crystal, space group, method, remark, energy of mixing from Sn3Ge2Si7 and Sn3C2Si7 in the Cm structure [meV/atom]
Sn3GeCSi7, Cm, r2SCAN, doubtful: it includes the strain energy of another functional's geometry, 57.32